We ran r2SCAN+rVV10 on monoclinic Li2ZrS3 (#12) and found that its effective mass of electrons is 0.59 m0.
When monoclinic BiSc3S6 (#15) is calculated with r2SCAN+rVV10, the effective mass of electrons is 0.89 m0.
When monoclinic AlTaO3 (#12) is calculated with r2SCAN meta-GGA, the effective mass of electrons is 1.22 m0.
We ran r2SCAN, without spin-orbit coupling, over all directions on orthorhombic Ba2Y2O5 (#55) and found that its effective mass of electrons is 0.93 m0.
We ran r2SCAN+rVV10 on ilmenite ZnSnO3 and found that its effective mass of electrons is 0.23 m0.
When hexagonal LuGaO3 (#185) is calculated with r2SCAN+rVV10, the effective mass of electrons is 0.38 m0.
We ran HSE06 with spin-orbit coupling where it matters, over all directions on MgCdO2 (R-3m) and found that its effective mass of electrons is 0.27 m0.
When monoclinic Sr2ZnMoO6 (#14) (carriers: electrons) is calculated with HSE06 with spin-orbit coupling where it matters, over all directions, the effective mass of electrons is 1.99 m0.
We ran r2SCAN+U+rVV10, without spin-orbit coupling, over all directions on orthorhombic BaY2NiO5 (#71) and found that its effective mass of electrons is 0.78 m0.
When orthorhombic CdBe2S3 (#43) is calculated with r2SCAN+rVV10, the effective mass of electrons is 0.43 m0.
When huntite-type NdGa3(BO3)4 is calculated with HSE06 with spin-orbit coupling where it matters, over all directions (remark: without spin-orbit coupling), the effective mass of electrons is 0.61 m0.
We ran r2SCAN, without spin-orbit coupling, over all directions on orthorhombic Ba2CdO3 (#71) and found that its effective mass of electrons is 0.65 m0.